Simulation summary

Zn₅Au₂Co(100) in No. 139, 7.9 Å thin film
functional: r2SCAN meta-GGA
density of states N(E) averaged over approximately E_F ± 0.2 eV: 0.343 states/eV per atom

ordered Sr₀.₅Ca₀.₅B₂C₂ in No. 97
functional: r2SCAN+rVV10
CBM effective mass: 0.74 m0

Hf₈C₅N₃ in No. 166
functional: HISS
density of states N(E) averaged over approximately E_F ± 0.4 eV: 0.157 states/eV per atom

NiIrY₂(110) in No. 225, 7.1 Å thin film
functional: DFT (PBEsol)
calculated band-gap energy: 0.00 eV

MoNbZrN₃ in No. 164, molybdenum-site titanium, on 1 of 8 sublattice sites
functional: DFT (PBEsol)
substitution energy: -3.50 eV

Zn₂IrTi in No. 216, titanium-site tantalum, on 1 of 8 sublattice sites
functional: optB88-vdW
density of states N(E) averaged over approximately E_F ± 0.4 eV: 0.630 states/eV per atom

Zn2Ga2Al3 in P-1, neutral Al vacancy (next to 6 Al, 2 Ga and 4 Zn), 28-atom cell
functional: DFT (PBEsol)
avg. 1NN radial relaxation around the defect (+ outward, − inward): -0.080 angstrom
largest host-atom relaxation distance: 0.207 angstrom

Cd₆S₅Se in No. 47, sulfur-site iodine (site 3 of 3), on 1 of 20 sublattice sites
functional: r2SCAN+rVV10
calculated width of the largest electronic gap close to E_F: 0.417 eV
calculated energy gap between occupied and unoccupied states: 0.000 eV

AgBaSi(100) in No. 71, 6.7 Å thin film
functional: DFT (PBEsol)
density of states N(E) averaged over approximately E_F ± 0.2 eV: 0.667 states/eV per atom

RuCa₃O₆ in No. 148, oxygen-site sulfur (site 2 of 2), on 1 of 24 sublattice sites
functional: HSE06 hybrid DFT
remark: doubtful: the cell isn't fully relaxed
calculated width of the largest electronic gap close to E_F: 1.124 eV
calculated energy gap between occupied and unoccupied states: 1.124 eV
net spin magnetisation per cell: 8 μB
largest local magnetic moment (spin contribution): 1.813 μB

CrNbHfN₃ in No. 12
functional: MACE-MPA-0 (machine-learned potential)
remark: not the ground state
average volume per atom: 10.7 Å³/atom

GaPt₉Hf₂ in No. 123, neutral platinum monovacancy (site 2 of 4), 24-site supercell
functional: r2SCAN meta-GGA
avg. 1NN radial relaxation around the defect (+ outward, − inward): -0.026 angstrom
largest host-atom relaxation distance: 0.051 angstrom